Calculated properties

* fluorine adatom on CO-precovered iridium (111) (3.9 × 10¹⁴ CO per cm²), 1.03 nm² surface supercell: rev-vdW-DF2 shortest interfacial F–Ir bond, adsorbate F to surface Ir 1.98 Å